Computed values

Crystal, Space group, System, Theory, Remark, Result
unsupported 8-cation-layer (101) slab cleaved from ferroelectric o-Hf0.5Zr0.5O2 (Pca21), -, "P ∥ c, Hf/Zr layer-ordered, ε = -3% biaxial, 1 OH⁻ on the +P face and 1 H⁺ on the −P face per 35 Å²", r2SCAN+rVV10, not checked against measurements; the bare film is only metastable, "H2O adsorption energy per pair of charges placed on the faces, relative to the clean slab (negative if exothermic) -4.002 eV"
perovskite-type BaTiO3 with 1 Mg on the Ti sublattice and 1 vacancy on the O sublattice per 8 formula units, -, "most stable arrangement identified, unstressed, Cm (No. 8), pseudo-cubic frame a ≤ b ≤ c, mechanically clamped monodomain at 0 K", r2SCAN+rVV10 with PBEsol's Born charges and ε∞, "this method missed its lab check; seems to include a switch that may be irreversible; the cell is polar, so this may be a frozen ferroelectric's response", "b-axis relative permittivity between −1 and +1 MV/cm 181; induced polarisation along the b axis at 1 MV/cm, in the stiffer sense 5.07 μC/cm2; energy stored per unit volume in a 1 MV/cm field along the stiffer of the ±b directions 2.26 J/cm³; induced dipole moment per unit volume at 1 MV/cm along the dielectrically softer sense of b 26.75 μC/cm2; ESD at 1 MV/cm along b (softer bias polarity) 2.49 J/cm³"
*C2H4 → *CH2CH + *H over Rh(100), -, -, harmonic transition-state theory on optB88-vdW//rev-vdW-DF2, the same calculation in rev-vdW-DF2 missed its lab check on barriers, "log10 k_fwd (s⁻¹) at 200 °C 8.5; log10 k_fwd (s⁻¹) at 300 °C 9.2; log10 k_fwd (s⁻¹) at 400 °C 9.7; log10(k_rev/s⁻¹) at 300 °C, per site at unit coverages 7.6; log10 of the reactive sticking probability at 300 °C 0.0"
"H2(ads) → 2 H(ads) on Al-terminated Al3Ta(110), Cl precoverage 8.6 nm⁻²", -, surface cell area 1.4 nm², harmonic transition-state theory on rev-vdW-DF2, this method missed its lab check on clean surfaces' barriers; the surface itself rearranges; the layer has a lower arrangement that the search missed; may include a further rebuilding of the surface; the saddle is mainly another motion than the bond's breaking, log10 k_fwd (s⁻¹) at 200 °C 2.4; log10 k_fwd (s⁻¹) at 300 °C 3.9; log10 k_fwd (s⁻¹) at 400 °C 4.9
Si-O bond breaking in silicon oxynitride (modeled by the cluster Si(NH2)(OH)2-OSiH3) by H2O with assistance from H3PO4 in aqueous solution, -, "3 additional explicit H₂O, etchant at 1 mol L⁻¹, associative reaction path", B3LYP-D4/C-PCM, "this method missed its lab check; probably overstates the barrier, as another protonated group would leave first; rough, as its top isn't a saddle", ΔG(lower → upper point) at T = 25 °C using the barrier-determining pair from ωB97M-V 43.5 kJ mol⁻¹
amorphous ternary oxide containing indium and gallium in a mole ratio of 2 to 1, -, "O atom (bonded to 1 In and 2 Ga; 3.69 Å from the defect) at an O vacancy (charge 0; the missing O was bonded to 2 In and 1 Ga; nearest metals Ga at 1.6 Å, In at 2.0 Å, In at 2.6 Å, In at 3.1 Å and In at 3.4 Å)", r2SCAN meta-GGA, not checked against measurements; a learned potential made the glass; with the core hole its sign may differ, initial-state oxygen 1s core-electron binding energy minus its mean value in the film without defects -0.29 eV; change in the atom's initial-state O 1s binding energy on introducing the defect 0.07 eV
wurtzite ZnS alloyed with Cd at 16.7% of the cation sites, -, "cell and ions relaxed to zero stress, one Zn40Cd8S48 SQS cell, single ferroelectric domain", r2SCAN meta-GGA, not checked against measurements, "piezoelectric coefficient e33 0.23 C m⁻²; piezoelectric coefficient e31 -0.17 C m⁻²; piezoelectric coefficient e15 -0.13 C m⁻²; effective piezoelectric stress coefficient e31,f of a clamped film -0.24 C m⁻²"
"(Ca, Ti) co-doped layered hexagonal Al0.67Sc0.33N with 2.08% Ca and 2.08% Ti on the cation sites, layers held flat", -, "no applied stress, one SQS realization with cell contents Al30Sc16TiCaN48", HSE06 on r2SCAN+rVV10 geometries, this method missed its lab check, calculated electronic band gap (counting any defect levels) 2.65 eV
interstitial Cl in amorphous In-Zn oxide (In:Zn = 1:5), -, -, HISS, a learned potential made the glass; not checked against measurements; a lower hop is often missed; one hop doesn't show how mobile it is, "σ(E_m,min) over sites, Cl single hop, q = -1 0.50 eV"
quartz-type germania, -, "N_O–N_O center, charge -1, spin 1/2, about C1 symmetry, nucleus: Ge with 1 N at 1.75 Å and 3 O at 1.77 to 1.79 Å, 4.39 Å from the atom with the most spin", DD-PBE0 on HSE06 geometries, this charge is never the stable one, ⁷³Ge NQCC (eQV_zz/h) 61.5 MHz; Voronoi atomic spin population ρ 0.008 electrons
the aqueous cleavage of the Si-N bond of Si(NH2)2(OH)-N(SiH3)2 (a cluster model of silicon nitride) by HO2⁻ (keeping its O-O bond), -, "3 further explicit waters, etchant at 1 mol/L, associative path", ωB97M-V/SMD//B3LYP-D4, "this method missed its lab check; in ωB97M-V/SMD it lies below a neighboring minimum, so is no barrier from that side", "relative Gibbs energy of TS2 (hydrogen transfer, 25 °C, separated reactants as zero) 49.1 kJ mol⁻¹"
nickel monoaluminide, Pm-3m, "Ge randomly substituted for Al, Al-site fraction 12%, overall site fraction 6.1/100, no phonons, direction-averaged", LDA + Kubo-Greenwood on PBEsol geometries, -, ρ_res 3.5 μΩ cm; ratio of residual resistivity ρ_0 to defect content 0.57 μΩ cm per % of sites
alpha-quartz SiO2, P3221, "Hf on Si's site next to Zr on Si's site, charge -1, spin 1/2, about C1 symmetry, nucleus: O with 1 Si at 1.58 Å and 1 Hf at 1.95 Å, 3.7 Å from the atom with the most spin", PBEsol on HSE06 geometries, "a lower, rearranged state exists", "¹⁷O A_iso -27.5 MHz; axial component of the ¹⁷O hyperfine tensor, (A∥ − A_iso)/2 -2.56 MHz; ¹⁷O nuclear quadrupole coupling e²Qq/h -2.83 MHz; Voronoi atomic spin population ρ 0.061 electrons"
Ti replacing Si at the coincidence-lattice interface between Si-terminated CoSi2(111) and N-terminated TaN(0001) in the WC structure, -, "one impurity atom per 0.86 nm², near-coincidence match of 7:12 surface cells, in-plane rotation 10.9°, misfit accommodated by straining TaN -2.2% and -2.2%", DFT (PBEsol), "the same calculation in r2SCAN missed its lab check; an idealized interface, with no sites tried inside the TaN; a lower structure may exist; the clean interface may be only metastable; the conductor would break within itself first; the fracture surfaces are metastable", "free-surface minus interface segregation energy per solute atom (Rice-Wang, negative = embrittling), with the solute on the TaN fracture surface -0.58 eV"
GaAl3P4, P-43m, "N_i center, alloy with an ordered atomic arrangement", HSE06 hybrid DFT, a lower state may be missing; this method missed its lab check, trap level E_t − E_v (+/0) 0.37 eV; trap depth E_c − E_t (+/0) 1.93 eV; trap level E_t − E_v (0/-) 1.49 eV; trap depth E_c − E_t (0/-) 0.82 eV
Sc/V co-doped tetragonal HfO2 (P42/nmc) with 3.12% Sc and 3.12% V on the cation sites, -, "no applied stress, one SQS realization with cell contents Hf30ScVO64", DFT (PBEsol), "not checked against measurements; the cell is held, and may deform if free", average high-frequency dielectric constant ε_∞ 5.24
amorphous In-Ga-Zn oxide (In:Ga:Zn = 2:3:1), -, "O atom (bonded to 1 In and 2 Ga; 3.61 Å from the defect) at interstitial H (charge -1; as a hydroxyl; nearest metals Ga at 2.4 Å, Zn at 2.6 Å, In at 2.8 Å, Ga at 3.0 Å and Ga at 3.1 Å)", HSE06 on r2SCAN geometries, "such values missed their lab check; a learned potential made the glass; metals trap two of the electrons, and in HSE06 such forms are almost never as stable as charge +1; includes a lasting rearrangement of the glass", C_Q(¹⁷O) 4.62 MHz
"shorted SrRuO3(001)/PbTiO3(001)/SrRuO3(001) MFM stack (tetragonal P4mm ferroelectric, SrO electrode termination)", -, "film of 17 cation layers ending in TiO2, SrRuO3 (cubic perovskite) electrodes matched to the film's in-plane lattice, ideal abrupt monodomain model, Nb substituted for every terminal cation at the top interface, polarized toward the bottom interface", PBEsol on r2SCAN+rVV10 geometries, "not checked against measurements; sensitive to the k-mesh; carriers spilled into the film in r2SCAN+rVV10, so barriers and fields reflect a pinned band edge, not the interface", out-of-plane internal field E_int in the film (positive if parallel to the polarization) -1.5 MV/cm
hydroxylated m-HfO2(-111) slab with 2.3 singly coordinated and 2.3 bridge-bonded OH groups per nm² of surface, -, "surface Hf atom (bonded to 7 O, and to N of the adsorbate; 1.8 Å below the adsorbate-free surface's top heavy atom) beside intact adsorbed NH, surface coverage 0.76 nm⁻²", HSE06 ΔSCF on r2SCAN+rVV10 geometries, "its lab check passed, but had no case like this; less sure for a transition metal in a compound", E_B(Hf 4f7/2) − E_B(substrate Hf 4f7/2) 0.13 eV
Mo_Sc substitutional defect at the Σ11 (113)/[1-10] symmetric tilt GB in L1₂ Al3Sc, -, solute coverage 1.81 atoms/nm², PBEsol + Landauer transport, the same calculation in r2SCAN missed its lab check on pure metals' clean boundaries; may not be converged, solute-induced increase in specific grain boundary resistance -0.1 fΩ m²; Sharvin-corrected specific resistance 1.61 fΩ m²; average reflection probability R 48.1 %; Landauer conductance per unit area 0.2983 ×10¹⁵ S/m²
HfS2, P-3m1, "1T polytype, in shear on (0001) along [2-1-10], other stresses relaxed", r2SCAN+rVV10, "the indices depend on the axes' setting, which may be turned 180° about c from the usual one", ε_⊥ (normal to the slip plane) at shear strain γ = 1.4% 0.0 %; ε_⊥ (normal to the slip plane) at shear strain γ = 3.5% 0.3 %; ε_⊥ (normal to the slip plane) at shear strain γ = 5.2% 0.5 %; ε_⊥ (normal to the slip plane) at shear strain γ = 6.1% 0.7 %; ε_⊥ (normal to the slip plane) at shear strain γ = 7% 0.9 %; ε_⊥ (normal to the slip plane) at shear strain γ = 8.4% 1.2 %
amorphous ternary oxide containing indium and zinc in a mole ratio of 2 to 1, -, "O atom (of a hydroxyl; neighbours In at 2.25 Å (which has 6 O), In at 2.29 Å (6 O), In at 2.30 Å (6 O); H at 0.983 Å; 0.98 Å from the defect) at interstitial H (charge +1; as a hydroxyl; nearest metals Zn at 2.4 Å, In at 2.5 Å, In at 2.6 Å, In at 2.7 Å and Zn at 2.8 Å), convolved with a 1 eV broadening function, energies calibrated on the observed peak of ZnO", r2SCAN with a full core hole, not checked against measurements; a learned potential made the glass, "O K-edge absorption cross section at the 1st of 3 peaks 1.39 Mb; peak absorption cross section at the oxygen K edge (2nd peak out of 3) 1.16 Mb; O K-edge XAS peak height (absolute cross section, 3rd of 3 peaks) 0.36 Mb"
"magnesium-substituted bulk GaN in the graphite-like hexagonal phase (sheets held planar, 18.8% of cations substituted, compensated by removing 6.25% of the nitrogen)", -, "no applied stress, one SQS realization with cell contents Ga39Mg9N45", HSE06 on r2SCAN+rVV10 geometries, "not checked against measurements; a structure wasn't relaxed in its final electronic state; a structure has almost no gap, so the k-mesh may be too coarse", energy above the wurtzite phase 341.8 meV per formula unit
adsorbate-free RuAl(110), -, "ordered monolayer of the alcohol C12H26O (R-OH → RO* + ½ H2, R = dodecyl), molecular coverage 3.19 nm⁻², 2 per periodic cell", optB88-vdW on rev-vdW-DF2 geometries, this kind of calculation missed its lab check; r2SCAN+rVV10's magnetism here may be an artefact; such changes were mostly too negative; noisy by about 0.05 eV, work function change upon coating -1.64 eV
H abstraction from CH3CH2OH* to give CH2CH2OH* and H* on Mo(110) bearing 1.7 PhEt per nm², -, "1.75 nm² cell, PhEt: ethylbenzene", RPBE//rev-vdW-DF2, the search may have missed a lower arrangement of the layer, "E_a of the reverse step, with the products adsorbed apart as the reference 1.08 eV"
"ZrO2 + 6.25 at.% Sr + 6.25 at.% W (cation basis), orthorhombic Pbca, antipolar", -, "no applied stress, one SQS realization with cell contents Zr28Sr2W2O64", r2SCAN+rVV10, -, effective CN of Sr 6.9; mean bond length of strontium atoms 2.399 Å; effective CN of Zr 6.7; mean bond length of zirconium atoms 2.147 Å; effective CN of W 6.6; mean bond length of tungsten atoms 1.982 Å
substitutional titanium on an tungsten site in a-W39Si23N38, -, unweighted average over sites, PBEsol on r2SCAN geometries, not checked against measurements; a learned potential made the glass; sites were chosen for an easy hop of the host's atom, "vacancy binding energy, E_b, with a neighbouring W vacancy (positive if attractive) -0.24 eV; barrier to jump into a neighbouring W vacancy 0.96 eV; activation energy of the vacancy hop relative to that of W itself (difference in barriers minus vacancy binding) -0.23 eV"
reaction Ir(C2H4)2(Cp)* → Ir(C2H4)(Cp)* + C2H4* on Si-terminated IrSi(011) (axes b < a < c), -, -, optB88-vdW//rev-vdW-DF2, the same calculation in rev-vdW-DF2 missed its lab check; the saddle has no imaginary mode on a rigid slab, transition-state energy relative to the adsorbed reactant 0.68 eV; apparent activation energy relative to the gas-phase reactant -1.01 eV
amorphous In-Ga oxide (In:Ga = 1:2), -, "Ga atom (bonded to 4 O; to 5 O without the defect; 3.36 Å from the defect) at an O vacancy (charge 0; the missing O was bonded to 3 Ga; nearest metals Ga at 1.5 Å, Ga at 1.6 Å, Ga at 2.6 Å, In at 3.1 Å and Ga at 3.4 Å)", HSE06 on r2SCAN geometries, such values missed their lab check; a learned potential made the glass, NQCC C_Q for Ga-71 15.2 MHz
zinc-blende gallium(III) arsenide, -, "O_As–Se_As center, charge +1, spin 1/2, about Cs symmetry, nucleus: Ga with 4 As at 2.44 to 2.46 Å, 4.09 Å from the atom with the most spin, mean of 2 alike", HSE06 hybrid DFT, this charge is never the stable one, Voronoi atomic spin population ρ 0.025 electrons; spin-up minus spin-down s occupation in the atom's PAW sphere 0.006 electrons; p-projected spin magnetization within the atom's PAW sphere 0.013 electrons; d-orbital spin population in the atom's PAW sphere 0.004 electrons
β-Ga2O3, C2/m, "Mg on Ga's site next to S on O's site, charge 0, spin 1/2, on the O site with 3 Ga at a mean 1.91 Å and the Ga site with 6 O at a mean 2.00 Å, about C1 symmetry, nucleus: Ga with 6 O at 1.92 to 2.07 Å, 3.19 Å from the atom with the most spin", HSE06 hybrid DFT, this charge is never the stable one; the isotropic part lacks core polarization, smallest-magnitude principal value of the ⁶⁹Ga hyperfine tensor -21.4 MHz; gallium-69 hyperfine parameter along the principal axis of second-strongest coupling -22.0 MHz; gallium-69 hyperfine parameter along the principal axis of strongest coupling -22.9 MHz
NbAl3, I4/mmm, -, r2SCAN meta-GGA, -, mean net Bader charge per Nb atom -0.59 e; mean net Bader charge per Al atom 0.19 e